| Compound | Symmetry | Functional | Electronic DOS in a window of about ±0.4 eV centered on the Fermi energy [states/eV per atom] |
|---|---|---|---|
| Pt12Mg3Ge | No. 123 | HISS | 0.522 |